Calculated properties

With rSCAN, we obtain for YSc2Al3N6 in C2 (remark: doubtful: it includes the strain energy of another functional's geometry) an E_form of -1.6 eV/atom. Experiment gives CuCl2 (C2/m) a formation enthalpy of -223.4 kJ/mol (298 K). With PBE+D3, we obtain for CuCl₂ in P2₁/c (remark: doubtful: it includes the strain energy of another functional's geometry) an E_form of -0.5 eV/atom. With DFT-PBE, we obtain for AgCrS₂ in R3̄m (remark: doubtful: it includes the strain energy of another functional's geometry) an E_form of -0.5 eV/atom. With DFT-PBE, we obtain for CdFeOTe in Cmmm (remark: doubtful: it includes the strain energy of another functional's geometry) an E_form of 0.1 eV/atom. With PET-OMat-S (machine-learned potential), we obtain for TaPtTe₄ in P2/m (remark: doubtful: it includes the strain energy of another functional's geometry) an E_form of -0.2 eV/atom. With MACE-MPA-0 (machine-learned potential), we obtain for ordered W₀.₂₅Mo₀.₇₅Co in P6̄m2 an E_form of 0.2 eV/atom. Calculations on TiW in Cmmm with PET-OMat-S (machine-learned potential) yield an E_form of 0.0 eV/atom. With DFT-PBEsol, we obtain for A15 V3Au in Pm-3n an E_form of -0.1 eV/atom. When BaTiO3 (P4mm) is measured, the formation enthalpy is -1653 kJ/mol (298 K). Calculations on tetragonal BaTiO₃ with DFT-PBEsol yield an E_form of -3.2 eV/atom. With PET-OMat-S+D3(BJ) (machine-learned potential), we obtain for MgCaCl₂Br₂ in Cm an E_form of -2.2 eV/atom. In experiments on HAlO2 (boehmite, Cmcm), the formation enthalpy is -987.4 kJ/mol (298 K). Calculations on HAlO2 in Pnnm with PBEsol+D3(BJ) yield an E_form of -2.4 eV/atom. Calculations on Sr₂ZrPbO₆ in P4mm with SCAN (remark: doubtful: it includes the strain energy of another functional's geometry) yield an E_form of -2.7 eV/atom.